{"formula": "Mg5Se2Te3", "sg": "C2/m, No. 12", "case": "(100) slab, 9.2 Å film", "xc": "DFT (PBE)", "surface formation energy [J m-2]": 0.28}
{"formula": "Zn3CdTe4", "sg": "P-43m, No. 215", "xc": "PET-OMat-S (machine-learned potential)", "V/N [Å³ per atom]": 31.2}